Lu2C3N6 (R32), P substituting for N, 1 in 24 by DFT-HSE06 => substitution energy 2.16 eV
Pt4Pd3Sb (#12) by DFT-r2SCAN => density of states within about 0.4 eV of the Fermi level 0.945 states/eV per atom
MnCr2O8 (#147), nanosheet, number of layers: 1 by r2SCAN+rVV10 => mean distance to the nearest neighbour 1.649 Å, height between the outermost atoms 6.382 Å, lattice constant a 4.941 Å
AsP3 (#146) by DFT-r2SCAN => computed widest gap near the Fermi level 1.314 eV, computed gap between filled and empty levels 1.314 eV
Be6Cd2Zn4Te11Br (#156), large pair separation by r2SCAN0 (remark: doubtful: it includes the strain energy of another functional's geometry) => interaction energy of the pair (negative for attraction) -2.184 eV
PtPd3In4 (#146), cobalt-for-palladium substitution (Co_Pd), 1 out of 12 by DFT-HSE06 (remark: doubtful) => density of states within about 0.4 eV of the Fermi level 0.183 states/eV per atom
Ag6NiF8 (R-3), neutral He interstitial, 30-atom cell by PBEsol+DMFT => largest lasting moment of a d shell in the paramagnet 1.920 μB, largest instantaneous moment of a d shell 1.941 μB
Hf4TaNb3N4 (#107) by SG4 => formation energy -1.22 eV per atom
Na2Fe2OSe2 (#139), neutral iron interstitial (Fe_i), supercell size: 35 atoms by DFT-PBEsol => density of states within about 0.4 eV of the Fermi level 0.629 states/eV per atom, spin polarisation near the Fermi level -59.42 %, net spin moment of the cell 41.52 μB, largest spin moment on one atom 3.203 μB
Zr6AuBi2 (#157), scandium-for-zirconium substitution (Sc_Zr) (11-fold site), 1 out of 18 by DFT-r2SCAN => lattice constant a 7.918 Å, lattice constant c 3.838 Å, mean distance from the doped site to its 11 nearest neighbours 3.245 Å, change in volume per atom 0.146 %
1T-CrTe2 (#164), neutral chromium monovacancy (V_Cr), 27-atom supercell, Cr-rich conditions by rev-vdW-DF2 => formation energy 1.61 eV
Mg2C3 (Pnnm), Re substituting for Mg, 4.17% Re by DFT (LDA) => computed gap between filled and empty levels 0.000 eV
NaCrSi2O6 (C2/c), neutral Na-on-Cr antisite, 40-atom cell by DFT-HSE06 => computed widest gap near the Fermi level 1.612 eV, computed gap between filled and empty levels 1.314 eV, net spin moment of the cell 7 μB, largest spin moment on one atom 2.490 μB
SrHOBr (#186) by WC => volume 19.5 Å³ per atom
Rb2NbCl6 (#225), oxygen-for-chlorine substitution (O_Cl), 1 out of 24 by DFT-r2SCAN => lattice constant a 10.06 Å, mean distance from the doped site to its nearest neighbour 1.718 Å, change in volume per atom -0.403 %
SrZnSi (11-20) surface (#194), 6.4 Å thick film by DFT-PBEsol => work function 3.74 eV
Ti2RhC (11-20) surface (#166), 4.4 Å thick film by AM05 (remark: doubtful: it includes the strain energy of another functional's geometry) => surface energy 2.82 J/m²
MnOF2 (P21/c), (010) surface, 7.4 Å film by DFT-HSE06 => computed band gap 1.45 eV
TaMoC2 (#143) by MS-B86bl => density of states within about 0.4 eV of the Fermi level 0.303 states/eV per atom
B2 VRu (Pm-3m), Pt substituting for V, 1 in 16 by r2SCAN+rVV10 => density of states within about 0.4 eV of the Fermi level 1.149 states/eV per atom
PbFCl-type BaFI (100) surface, 11.5 Å thick film by BLYP => computed band gap 3.56 eV
TmHg (110) surface (#221), 5.2 Å thick film by DFT-r2SCAN (remark: doubtful: the cells may be in different spin or electronic states, so their differences needn't come from the stated change) => surface energy 0.66 J/m²
Y3PtAl3Ge2 (#189), neutral interstitial oxygen (O_i), supercell size: 27 atoms, reference: pure elements by DFT-PBEsol => formation energy -2.99 eV
HfNb7C6Si2 (#156) by SevenNet-l3i5 (machine-learned potential) => formation energy -0.60 eV per atom